Calculated properties

formula  space group  case  functional  remark  result
Y<sub>2</sub>Ni<sub>2</sub>Ga  Immm, #71  biaxially strained by +0.75% in the (001) plane  r²SCAN  without LO-TO splitting  highest zone-center phonon frequency 195 cm⁻¹
HfAuIn  F-43m  -  PBEsol  -  bulk modulus 127 GPa
TaWSe<sub>3</sub>S  Pm, #6  under biaxial strain of +1.5% in the (001) plane, other dimensions fixed  rVV10  -  lowest optical phonon at the zone centre (negative if imaginary) 63.39 cm⁻¹
ordered Ba<sub>0.75</sub>Ca<sub>0.25</sub>Se  Cmmm, #65  -  HSE06  -  lattice constant a 9.163 Å; lattice constant b 12.95 Å; lattice constant c 4.580 Å; density 4.693 g/cm³; mean distance to the nearest neighbour 3.184 Å; mean distance from Ba to its 6 nearest neighbours 3.276 Å